OH/NH-terminated β-Si3N4(0001) (6.0 OH/nm², 6.0 NH/nm²), etch step (*N)2(*NH)SiF + HF(g) + HF(g) → (*N)2SiF2···*NH2 + HF(g) (HF adding across the Si-N back bond (to *NH), with a second HF as the proton's relay), 1.50 nm² cell by transition-state theory on HSE06-D3(BJ)//r²SCAN+rVV10 with a ωB97M-V cluster correction (remark: r2SCAN+rVV10 missed its lab check on barriers; a higher saddle may lie on the way; the products lie above the transition state; the surface is metastable, as it has a lower form) → log base 10 of the per-second reaction rate constant of the adsorbed species at 25 °C -2.6, log base 10 of the per-second reaction rate constant of the adsorbed species at 250 °C 3.4, log base 10 of the per-second reaction rate constant of the adsorbed species at 600 °C 6.5
HfSn2 (P6222), r2SCAN structure by LAK + Boltzmann transport with a constant mean free path (remark: not checked against measurements) → transverse orbital magnetoresistance ratio averaged over three axes for field times mean free path of 100 T nm 1.1 %, transverse orbital magnetoresistance ratio averaged over three axes for field times mean free path of 1000 T nm 43 %, orbital magnetoresistance with field parallel to current (average of three axes, B times mean free path = 100 T nm) 0.73 %, orbital magnetoresistance with field parallel to current (average of three axes, B times mean free path = 1000 T nm) 20 %
gallium zinc oxide (amorphous, 1 Ga per 5 Zn), O atom (bonded to 4 Zn; 3.03 Å from the defect) at an O vacancy (charge 0; the missing O was bonded to 4 Zn; nearest metals Zn at 1.4 Å, Zn at 1.9 Å, Zn at 1.9 Å, Ga at 3.3 Å and Zn at 3.5 Å) by LAK on r²SCAN geometries (remark: such values missed their lab check; a learned potential made the glass) → C_Q (e²qQ/h) of ¹⁷O -1.59 MHz
wurtzite Al0.75Sc0.25N co-doped with Hf on 8.33% of cation sites and C on 8.33% of anion sites, stress-free, one quasi-random Al32Sc12Hf4C4N44 cell by r²SCAN+rVV10 → Al effective coordination number 4.0, average bond length of Al 1.916 Å, Hf effective coordination number 4.2, average bond length of Hf 2.086 Å, Sc effective coordination number 4.1, average bond length of Sc 2.099 Å
bare (010)-oriented β-Ga2O3 surface, surface Ga atom (bonded to 3 O, and to S of the adsorbate; level with the adsorbate-free surface's top heavy atom; one of 2 alike) beside reacted EtSH (split into C2H5S (on Ga) and H (on O)), coverage 0.73 per nm² by HSE06 ΔSCF on r²SCAN+rVV10 geometries (remark: its lab check passed, but had no case like this; the surface is metastable, as it has a lower form; its calibration, in a metal, may not carry over; other products may be lower) → Ga 2p3/2 core-level binding energy (CLBE, from the surface's pre-adsorption vacuum level, aligned to one measured peak) 1123.02 eV
HfZrO4 (P2_1), Y substitutional on Hf (YHf), an ordered alloy by r²SCAN with HSE06 band edges (remark: this method missed its lab check) → most positive thermodynamically stable charge state 1 e, minimum stable charge state -1 e
interstitial O in amorphous In-Ga-Zn-O with an In:Ga:Zn atomic ratio of 1:4:1, at a site where it rests at charge 0 as a peroxide ion, with O bonded to In at 2.17 Å, In at 2.23 Å, and O bonded to Ga at 1.93 Å, Ga at 2.02 Å by DFT-r2SCAN (remark: a learned potential made the glass; not checked against measurements, and a related check on crystals missed; the RPA puts such levels lower in energy; one site in one model) → (0/2-) charge transition level below the CBM 0.90 eV
α-quartz SiO2 (P3221), Ge on Si's site next to N on O's site, charge +1, spin 1, about C1 symmetry, nucleus: O with 2 Si at 1.58 to 1.63 Å, 2.65 Å from the atom with the most spin by r²SCAN on HSE06 geometries (remark: in a test radical the isotropic part was over 25% off the all-electron value) → a_iso(¹⁷O) -4.78 MHz, ¹⁷O dipolar hyperfine coupling T (A∥ = a_iso + 2T) -3.35 MHz
second transition state in the aqueous cleavage of the Si-O bond of Si(OH)2-O in the ring Si(OH)2O(SiH2O) (a cluster model of strained SiO2) by water, 3 further explicit waters, in pure water, associative path; at this point: H transfer by B3LYP-D4/C-PCM → Si–O distance to the leaving group 1.832 Å, imaginary frequency (absolute value) 543 cm^-1
polar orthorhombic (Pca21) ZrO2 with Si on 6.25% of the cation sites, clamped to the polar phase's (001) plane at -3% biaxial strain, in its own lowest orientation, one quasi-random Zr30Si2O64 cell by DFT (LDA) (remark: not checked against measurements) → shortest edge length of the pseudo-cubic unit cell 4.854 Å, intermediate pseudocubic lattice parameter 5.080 Å, longest edge of the pseudocubic cell 5.279 Å
an interstitial O2 molecule in amorphous InGaZnO4 of low density (4.75 g/cm³), at a site beside a void where it rests at charge 0 as a triplet O2 molecule, with O bonded to no metal, and O bonded to Zn at 2.45 Å, Fermi level at the conduction band minimum, against O2 gas by DFT-r2SCAN (remark: a learned potential made the glass; not checked against measurements, and a related check on crystals missed; without dispersion; one site in one model; includes a lasting rearrangement of the glass) → charged-state formation energy (q = -1) -0.69 eV
ZrSiO4 (I4_1/amd), O-site vacancy (VO), charge 0, atom: Si with 3 O at 1.67 to 1.68 Å, 1.4 Å from the defect by PBEsol ΔSCF on r²SCAN geometries (remark: such values missed their lab check; the frozen core may make Si's shifts 10 to 20% too large) → Si 2p XPS chemical shift relative to the defect-free host -1.00 eV
monoclinic ZrO2 (P21/c), Re on Zr's site, net spin 0 μB at charge +3 and 1 μB at charge +2 by DFT-HSE06 (remark: such values missed their lab check) → reorganisation energy λ for q = +3, starting at the q = +2 equilibrium geometry 0.87 eV, Huang–Rhys factor on the q = +3 potential energy surface, starting from the q = +2 structure 17, 1D effective phonon energy ħΩ, charge +3, +3/+2 CCD 43 meV, reorganisation energy λ for q = +2, starting at the q = +3 equilibrium geometry 0.94 eV, Huang–Rhys factor on the q = +2 potential energy surface, starting from the q = +3 structure 19, 1D effective phonon energy ħΩ, charge +2, +3/+2 CCD 42 meV
the gas-phase reaction TiCl3(hfac) → TiCl3 + hfac, hfac: hexafluoroacetylacetonato by r²SCAN-D4//PBE0-D3(BJ) (remark: not checked against measurements) → bond dissociation enthalpy at 298 K 387.9 kJ/mol
Y3AlC (Pm-3m), r2SCAN structure by DFT-HSE06 (remark: its Fermi surface is small, so slight doping could change this greatly) → ρ₀λ product (constant mean free path approximation) 211 ×10⁻¹⁶ Ω m²
gaseous GeF4(PH3)⁺, doublet, in loosely held pieces, cation of: tetrafluoro(phosphine)germanium by ωB97X-D3(BJ) → Hirshfeld charge of the germanium atom 0.81 e, lowest F Hirshfeld atomic charge -0.18 e, highest net charge on an individual fluorine atom from Hirshfeld population analysis -0.17 e, spin population (Hirshfeld) of the germanium atom 0.01, lowest Hirshfeld spin population on a single F atom 0.00, highest Hirshfeld-partitioned spin population at a single F center 0.04
beryllium–magnesium neutral-atom pair in isolation, lowest electronic state found by scalar-relativistic r²SCAN → energy of the next electron configuration found above the lowest at 1.8 Å separation 0.72 eV, energy of the next electron configuration found above the lowest at 2 Å separation 0.15 eV, energy of the next electron configuration found above the lowest at 2.2 Å separation 0.21 eV, energy of the next electron configuration found above the lowest at 2.4 Å separation 0.52 eV, energy of the next electron configuration found above the lowest at 2.6 Å separation 0.79 eV
B(OEt)3 adsorbed on bare Cu(111), coverage 0.67 per nm², intact by r²SCAN+rVV10 → q_ads (Bader, net) -0.10 e, Φ(with adsorbate) − Φ(without adsorbate) -0.71 eV
Si-terminated C49-TiSi2(021) with one Ti atom 1.3 Å below the surface replaced by C, axes a < c < b, C relaxes off the site by rev-vdW-DF2 (remark: this method missed its lab check on pure metals; the real surface would probably be partly covered by its own adatoms) → substitution energy of C for Ti (C referenced to gas-phase CH4 minus 2 H2, Ti to solid Ti) 4.74 eV, energy change on moving the impurity to this site from an equivalent site 4.5 Å below the surface -0.77 eV
amorphous Al2O3 with 7.2 OH per nm², reaction [C6H5N]H* + Hf(NMe2)4 → [C6H5N]Hf(NMe2)3* + HNMe2 (Hf(NMe2)4 = tetrakis(dimethylamido)hafnium) at a full inhibitor layer of aniline (bound by aniline + OH* → C6H6N* + H2O; 4.5 per nm²), 1.11 nm² cell by optB88-vdW//r²SCAN+rVV10 (remark: not checked against measurements; from a constrained structure, not a true saddle; one patch of a glass that a learned potential made; the slab has a lower form) → ETS − E(separated reactants) 4.34 eV, Ea from the adsorbed state 5.28 eV
pyridine adsorbed on bare TiN(111), ending in Ti, coverage 1.08 per nm², intact by vdW-DF2 → length of the shortest adsorbate-to-surface N-Ti bond 2.18 Å
3-layer MoS2 nanosheet with mirror-symmetric AbA–BcB–AbA stacking, sites lettered from the bottom, anions in capitals, in an applied vertical field D/ε0, positive upward, atoms held fixed, steps are vacuum above minus below, without the applied field's own drop by HSE06 on r²SCAN+rVV10 geometries (remark: not checked against measurements) → ΔV at D/ε0 = -2 V/nm -3041.3 mV, ΔV at D/ε0 = 0 V/nm 0.0 mV, ΔV at D/ε0 = 2 V/nm 3041.3 mV
the aqueous cleavage of the Si-Ge bond of Si(GeH3)(OH)2-GeH3 (a cluster model of SiGe) by water (helped by F⁻), 3 further explicit waters, etchant at 1 mol/L, direct path with no adduct by r²SCAN-D4/SMD//B3LYP-D4 (remark: this method missed its lab check; ωB97M-V's barriers for Ge and SiGe are far above those from measured etch rates) → maximum Gibbs energy rise from the reactants or any minimum to a later transition state at 25 °C 53.1 kJ/mol, log10 k (Eyring, per bond, k in s⁻¹, 25 °C, 1 M etchant) 3.5
dissociative electron capture by gaseous RhF6 to give RhF5⁻ and atomic fluorine by B2GP-PLYP-D3(BJ)//ωB97X-D3(BJ) (remark: not checked against measurements) → reaction threshold energy from thermochemistry at 0 K -3.54 eV
W(110) (clean surface), O atom (in C5O5W; bonded to C, and to 2 W of the surface) of reacted W(CO)6 (split into C5O5W (on W) and CO (on W)), coverage 0.88 per nm² by r²SCAN+rVV10 (remark: other products may be lower) → d(O–C) 1.38 Å, minimum adsorbate–substrate bond length d(O–W) 2.11 Å, length of the longest bond from oxygen to surface tungsten 2.26 Å, z coordinate relative to the highest non-hydrogen atom of the slab without adsorbate 1.7 Å
4H-SiC (P63mc), interstitial Zn, 4H polytype, charge +2 by DFT-HSE06 → on-site force constant of Zn along the softest direction 21.9 eV/Å², Zn self-force constant in the principal direction of intermediate stiffness 21.9 eV/Å², on-site IFC of Zn (stiffest axis) 22.3 eV/Å²
an isolated pair of neutral Ga and Kr atoms, lowest electronic state found, head-on collision, by centre-of-mass energy by scalar-relativistic MP2 (remark: not checked against measurements) → distance of closest approach r0 at E = 1 eV 2.370 Å, distance of closest approach r0 at E = 3 eV 2.035 Å, distance of closest approach r0 at E = 10 eV 1.677 Å, distance of closest approach r0 at E = 30 eV 1.374 Å, distance of closest approach r0 at E = 100 eV 1.062 Å, distance of closest approach r0 at E = 300 eV 0.818 Å
Ta(NtBu)(NEt2)3 adsorbed on bare anatase TiO2(101), coverage 0.52 per nm², intact by r²SCAN+rVV10 → length of the shortest adsorbate-to-surface Ta-O bond 2.43 Å, length of the shortest adsorbate-to-surface N-Ti bond 2.15 Å, maximum adsorption-induced Ta–N bond length change 0.240 Å, maximum adsorption-induced C–N bond length change 0.041 Å, maximum adsorption-induced C–H bond length change 0.019 Å
monoclinic P21/c ZrO2 with 3.12% cation-site Ba doping and 1.56% of O sites vacant for charge compensation, stress-free, one quasi-random Zr31BaO63 cell by r²SCAN+rVV10 → density 5.849 g/cm^3, effective infrared-active mode frequency 340 cm^-1
Rh(N) Σ11 (113)/[1-10] symmetric tilt grain boundary, fcc Rh host with N at the boundary, one solute atom per 0.84 nm² by DFT-r2SCAN (remark: not checked against measurements) → ΔEFS, interstitial solute from bulk Rh to the cleaved surface, solute not relocated after cleavage (negative if bound) -1.96 eV
substitutional Cl on the O site in amorphous In-Ga-O (In:Ga = 2:1), at an O site originally bonded to In at 2.16 Å, In at 2.17 Å, In at 2.25 Å, In at 2.30 Å by HSE06 (relaxed in HSE06) (remark: a learned potential made the glass; not checked against measurements; one site in one model; may include the glass's own relaxation) → (+/-) charge transition level below the CBM -1.18 eV
CH3CCHCCH2(ads) → CH3CCHCCH(ads) + H(ads) on Si-terminated NiSi2(111) by harmonic transition-state theory on rev-vdW-DF2 (remark: this method missed its lab check on barriers) → log10 k_fwd (s⁻¹) at 200 °C 0.4, log10 k_fwd (s⁻¹) at 300 °C 2.7, log10 k_fwd (s⁻¹) at 400 °C 4.3, log10 of the backward rate constant in site⁻¹ s⁻¹ at 300 °C and unit coverages 6.8